First-principles data

| compound | space group | functional | average volume per atom [A^3/atom] |
|---|---|---|---|
| ordered MgBr0.5I1.5 | Pm | HSE06+D3 | 33 |
| MoAl | P4/mmm | EAM (force field) | 17 |